Computed values

Compound, System, Functional, Remark, Saddle-point energy relative to the isolated reactants [eV], Activation energy from the adsorbed state [eV], "Change in transition-state energy due to the inhibitor (inhibited − uninhibited, most favorable site on each) [eV]"
methylated amorphous SiO2 with 2.8 × 10¹⁴ Si-CH3/cm² and 1.4 × 10¹⁴ OH/cm² (SiOCH model), "reaction Ru(tmm)(CO)3 → Ru(tmm)(CO)2* + CO (Ru(tmm)(CO)3 = tricarbonyl(trimethylenemethane)ruthenium) at a full inhibitor layer of bis(dimethylamino)dimethylsilane (bound by SiMe2(NMe2)2 + H* → SiC4H12N* + C2H7N; 0.7 per nm²), 1.45 nm² surface unit cell", r²SCAN+rVV10, "not checked against measurements; from a constrained structure, not a true saddle; one patch of a glass that a learned potential made; the constraint may raise the top; the slab may have a lower form", 2.12, 2.72, 0.92